Computed values

compound & symmetry & method & result \\
\hline
orthorhombic Zn$_{6}$Pt$_{5}$Ca$_{3}$ & Pmmn & DFT (r2SCAN) & avg. Bader vol. (Ca) 12.9 Å³; avg. Bader vol. (Pt) 25.3 Å³; avg. Bader vol. (Zn) 14.2 Å³ \\
trigonal IrAlFeO$_{6}$ & P-31c & r²SCAN+U & avg. Bader vol. (Fe) 7.8 Å³; avg. Bader vol. (Al) 3.1 Å³; avg. Bader vol. (Ir) 10.4 Å³; avg. Bader vol. (O) 11.4 Å³ \\
monoclinic Cu$_{3}$SbS$_{2}$ & C2/m & DFT (r2SCAN) & ħω_p (intraband, unscreened) 3.27 eV; minimum unscreened ħω_p over polarizations 2.07 eV; lowest volume plasmon energy E$_{p}$ 17.53 eV; fraction of incident sunlight absorbed by an opaque specimen 53 %; luminous transmittance T$_{lum}$ for a 10 nm thin film 42 %; width of the photon-energy range with hyperbolic dispersion 0.00 eV \\
tetragonal Rh$_{2}$CeSi$_{2}$ & I4/mmm & DFT (r2SCAN) & ε$_{2}$ at 3 eV excluding the intraband (Drude) term 12; ε$_{2}$ at 5 eV excluding the intraband (Drude) term 7.8 \\
triclinic SnAuPSe$_{3}$ & P-1 & r²SCAN+rVV10 shifted to the HSE06 gap & long-wavelength limit of the optical refractive index n$_{∞}$ 3.36; high-frequency dielectric constant ε$_{∞}$ 11.3; n(589 nm) 4.46; long-wavelength Δn 0.595; Δn at 589 nm 1.530; E$_{onset}$ (direct absorption, α = 1/μm) 1.48 eV \\
monoclinic AlLiNa$_{2}$F$_{6}$ & P2$_{1}$/c & DFT (r2SCAN) & splitting of the top two valence bands 0.00 eV \\
monoclinic Pd$_{6}$IrTa$_{2}$ & C2/m & DFT (r2SCAN) & DOS(E$_{F}$) 0.52 per eV per atom \\
orthorhombic Ni$_{2}$Sc$_{4}$C$_{5}$ & Pmm2 & DFT (r2SCAN) & average volume per atom 11.8 Å3/atom \\